{"formula": "HgSe", "sg": "#31", "experimental value": "HgSe (F-43m): band gap = 0.0 eV (zero-gap material)", "xc": "HSE06", "computed minimum vertical band gap [eV]": 0.781}
{"formula": "Ba6IrPt2", "sg": "#148", "case": "Ba-site La, 1 in 24", "xc": "r2SCAN", "unit cell dimension a [Å]": 7.834, "lattice parameter c [Å]": 22.38, "average distance from the dopant site to its 3 nearest neighbors [Å]": 2.797, "lattice volume change on a per-atom basis [%]": -0.834}
{"formula": "Y8Ge3TeSe4", "sg": "#166", "xc": "rMS-RPBEl", "density of states within about 0.4 eV of the Fermi energy [states/eV per atom]": 0.250}
{"formula": "Nb4B2SnS", "sg": "#187", "case": "(11-20) facet, 8.2 Å film", "xc": "MS-B86bl", "workfunction [eV]": 3.8}
{"formula": "GeSeTe", "sg": "#25", "case": "2D sheet, 2 layers", "xc": "LDA", "cleavage energy [J m-2]": 0.3}
{"formula": "FeNi2Pt4", "sg": "#71", "xc": "SevenNet-0 (machine-learned potential)", "average volume per atom [A^3/atom]": 14}
{"formula": "Fe7Co", "sg": "#187", "case": "(11-20) facet, 4.9 Å film", "xc": "LDA", "remark": "doubtful: it includes the strain energy of another functional's geometry", "surface energy σ [J m-2]": 5.0}
{"formula": "Ca3PdZn8", "sg": "#12", "case": "Ca-site Na (16-fold site), 1 in 9", "xc": "r2SCAN", "substitution energy [eV]": 0.8}